crystal, symmetry, system, method, remark, heat of formation [eV/atom], experimental value
Na2SnBi5, I4/mmm, -, MACE-MPA-0 (machine-learned potential), -, -0.15, -
WTiTe3Se, -, sheet, r2SCAN, doubtful: it includes the strain energy of another functional's geometry, -0.45, -
Li₂GaAlO₄, "C222₁, No. 20", -, RPBE, doubtful: it includes the strain energy of another functional's geometry, -2.29, -
MnNiCl2Br2, C2/m, -, LDA, doubtful: it includes the strain energy of another functional's geometry, -0.84, -
Ga₃Al₂Sb₅, "Imm2, No. 44", -, PET-OMAD-S (machine-learned potential), -, -0.12, -
CeIr₂P₂, "P4/nmm, No. 129", -, PET-OMat-S (machine-learned potential), -, -1.06, -
eitelite Na₂MgC₂O₆, -, -, SevenNet-0 (machine-learned potential), -, -1.94, -
LaNi2Ge2, I4/mmm, -, PBEsol, -, -0.73, -
Cs2SnBrCl2I3, Cm, -, PBE, -, -1.27, -
NbMo₃Se₅Te₃, "P3m1, No. 156", -, LDA, doubtful: it includes the strain energy of another functional's geometry, -0.57, -
Hf₃ZrSeS₇, -, isolated sheet, PET-OMat-S+D3(BJ) (machine-learned potential), -, -1.56, -
sphalerite (zinc sulfide), -, -, PBEsol, -, -0.83, "formation enthalpy -1.0674 eV/atom (sphalerite, 298.15 K)"